Calculated properties

When Ni2Au3Zn4 (C2/m) is calculated with r²SCAN, the minimum Au–Zn interatomic distance is 2.59 Å and the minimum Ni–Zn interatomic distance is 2.60 Å.
When Y3Ni13B2 (P6/mmm) is calculated with r²SCAN, the minimum Ni–B interatomic distance is 2.02 Å, the smallest nickel–nickel separation d$_{min}$ is 2.41 Å, the minimum Y–B interatomic distance is 2.84 Å and the minimum Y–Ni interatomic distance is 2.84 Å.
When K$_2$RuO$_5$H$_2$ (#19) is calculated with r²SCAN, the minimum O–H interatomic distance is 0.97 Å, the minimum Ru–O interatomic distance is 1.74 Å and the minimum K–O interatomic distance is 2.64 Å.
We ran r²SCAN on Sc5Co5Ga (Cmcm) and found that its smallest cobalt–cobalt separation d$_{min}$ is 2.16 Å, its minimum Co–Ga interatomic distance is 2.44 Å and its minimum Sc–Co interatomic distance is 2.62 Å.
When PaFeTlO$_5$ (#2) is calculated with r²SCAN+U, the minimum Fe–O interatomic distance is 1.86 Å, the minimum Pa–O interatomic distance is 2.09 Å and the minimum Tl–O interatomic distance is 2.35 Å.
We ran r²SCAN on Fe$_2$HfP$_2$ (#11) and found that its minimum Fe–P interatomic distance is 2.08 Å and its minimum Hf–P interatomic distance is 2.63 Å.
We ran r²SCAN on Al$_3$Ir$_2$NiTi$_2$Zr (#38) and found that its minimum Ni–Al interatomic distance is 2.39 Å, its minimum Ir–Al interatomic distance is 2.60 Å, its minimum Ti–Ir interatomic distance is 2.65 Å and its minimum Zr–Ir interatomic distance is 2.76 Å.
When Nb$_3$Sr$_2$KO$_9$ (#164) is calculated with r²SCAN, the minimum Nb–O interatomic distance is 2.00 Å, the minimum Sr–O interatomic distance is 2.82 Å and the minimum K–O interatomic distance is 2.85 Å.
We ran r²SCAN+rVV10 on ZrTeS (P3m1) and found that its minimum Zr–S interatomic distance is 2.56 Å and its minimum Zr–Te interatomic distance is 2.91 Å.
When Nb2IrS6 (C2/m) is calculated with r²SCAN+rVV10, the minimum Nb–S interatomic distance is 2.37 Å and the minimum Ir–S interatomic distance is 2.41 Å.
We ran r²SCAN on Ba2Au6GaBi (C2/m) and found that its minimum Au–Ga interatomic distance is 2.55 Å, its minimum Au–Bi interatomic distance is 2.94 Å and its minimum Ba–Au interatomic distance is 3.38 Å.
When Pt$_6$MgSc (#123) is calculated with r²SCAN, the minimum Mg–Pt interatomic distance is 2.78 Å, the smallest platinum–platinum separation d$_{min}$ is 2.78 Å and the minimum Sc–Pt interatomic distance is 2.80 Å.
We ran r²SCAN on Zn$_4$Au$_3$MgY$_2$ (#115) and found that its minimum Au–Zn interatomic distance is 2.54 Å, its minimum Mg–Zn interatomic distance is 2.66 Å and its minimum Y–Au interatomic distance is 3.08 Å.
We ran r²SCAN+rVV10 on Fr2SnAt2Cl2 (I4/mmm) and found that its minimum Sn–Cl interatomic distance is 2.81 Å, its minimum Sn–At interatomic distance is 3.24 Å and its minimum Fr–Cl interatomic distance is 3.72 Å.
When PtZr$_4$C$_2$ (#63) is calculated with r²SCAN, the minimum Zr–C interatomic distance is 2.29 Å and the minimum Zr–Pt interatomic distance is 2.65 Å.
When Al$_5$AgNi$_4$ (#123) is calculated with r²SCAN, the minimum Ni–Al interatomic distance is 2.46 Å and the minimum Ag–Al interatomic distance is 2.82 Å.
When BaLi$_4$ (#194) is calculated with r²SCAN, the smallest lithium–lithium separation d$_{min}$ is 2.93 Å and the minimum Li–Ba interatomic distance is 3.84 Å.
When C32H26N2O4 (P-1) is calculated with r²SCAN+rVV10, the minimum C–H interatomic distance is 1.08 Å, the minimum C–O interatomic distance is 1.22 Å, the smallest carbon–carbon separation d$_{min}$ is 1.38 Å and the minimum C–N interatomic distance is 1.40 Å.
We ran r²SCAN+rVV10 on C$_{18}$H$_{20}$N$_4$O$_4$ (#1) and found that its minimum H–N interatomic distance is 1.02 Å, its minimum C–H interatomic distance is 1.08 Å, its minimum C–O interatomic distance is 1.24 Å, its minimum O–N interatomic distance is 1.24 Å, its minimum C–N interatomic distance is 1.33 Å and its smallest carbon–carbon separation d$_{min}$ is 1.37 Å.
We ran r²SCAN+rVV10 on C14H21N3OS (P-1) and found that its minimum H–N interatomic distance is 1.01 Å, its minimum C–H interatomic distance is 1.08 Å, its minimum C–O interatomic distance is 1.23 Å, its minimum C–N interatomic distance is 1.33 Å, its smallest carbon–carbon separation d$_{min}$ is 1.39 Å and its minimum C–S interatomic distance is 1.70 Å.
We ran r²SCAN+rVV10 on ZnAgRbCl$_4$ (#11) and found that its minimum Zn–Cl interatomic distance is 2.23 Å, its minimum Ag–Cl interatomic distance is 2.56 Å and its minimum Rb–Cl interatomic distance is 3.21 Å.
We ran r²SCAN on Al$_2$Sr$_4$TlO$_9$ (#139) and found that its minimum Al–O interatomic distance is 1.84 Å, its minimum Tl–O interatomic distance is 2.05 Å and its minimum Sr–O interatomic distance is 2.53 Å.
When Mn2Ir (Pnma) is calculated with r²SCAN, the minimum Mn–Ir interatomic distance is 2.64 Å and the smallest manganese–manganese separation d$_{min}$ is 2.66 Å.
When Ag$_3$Ca$_2$F$_8$ (#12) is calculated with r²SCAN, the minimum Ag–F interatomic distance is 2.17 Å and the minimum Ca–F interatomic distance is 2.28 Å.